trimolybdenum silicide (space group Pm-3n, cubic), isolated [110] nanowire with a diameter of 0.87 nm, made, modeled as a periodic Mo21Si7 cell of 28 atoms; r2SCAN; proportion of bulk bonds up to 3.28 Å long missing from the unrelaxed as-cut structure 32 %; proportion of under-coordinated atoms in the unrelaxed, as-cut geometry 82 %